Simulation summary

compound	space group	system	functional	remark	CQ(⁹¹Zr) [MHz]	local spin population from Voronoi analysis [electrons]
monoclinic zirconium(IV) oxide	-	Sc_Zr–Y_Zr complex, charge -1, spin 1/2, about C1 symmetry, nucleus: Zr with 7 O at 2.06 to 2.29 Å, 4.88 Å from the atom with the most spin	r2SCAN on HSE06 geometries	this charge is never the stable one	-22.7	0.000
hafnium zirconate (HfZrO4)	Pc, #7	Y_Hf–V_O complex, polar orthorhombic phase, Hf and Zr in alternate (001) planes, charge 0, spin 1/2, on the O site with 2 Hf and 1 Zr at a mean 2.11 Å, about C1 symmetry, nucleus: Zr with 6 O at 2.03 to 2.22 Å, with the most spin	DD-PBE0 on HSE06 geometries	-	-55.5	0.271